[optPBE-vdW] CoAsP (space group P21/c, no. 14): median optical excitation energy = 2.749 eV
[DFT (r2SCAN)] NaAg5As2S8 (space group Pm, no. 6): median optical excitation energy = 4.907 eV, energy relative to the composition-weighted average of Ag3AsS4 and Na3AsS4 in their Pmn21 forms = -2.858 meV atom⁻¹
[hybrid DFT (HSE06)] Zn3TeSe2 (space group I212121, no. 24): median optical excitation energy = 4.974 eV
[DFT-PBEsol] Cu2Ag2TiTe4 (copper silver titanium telluride) (space group C2, no. 5): median optical excitation energy = 2.559 eV, energy relative to the composition-weighted average of Cu4TiTe4 and Ag4TiTe4 in their I-42m forms = 0.776 meV atom⁻¹, hole effective mass (harmonic mean over directions) = 0.601 m0
[DFT-PBEsol] KAu2PSe4 (space group I222, no. 23): median optical excitation energy = 3.968 eV
[CAM-B3LYP] Hf2TiS3Se3 (space group R3, no. 146): median optical excitation energy = 7.276 eV